[r2SCAN+rVV10] hydroxylated monoclinic HfO2(-111) surface bearing 2.3 terminal OH and 2.3 bridging OH per nm², reaction O-H* + O-SiH3* → (O)2SiH2* + H2 (later ligand exchange; following O-H* + SiH3(NiPr2) → O-SiH3* + HNiPr2; the grafted Si is bonded to two O of the surface), periodic cell with a 1.31 nm² cross section: zero-point correction to the reaction energy (to the separated products) = -0.23 eV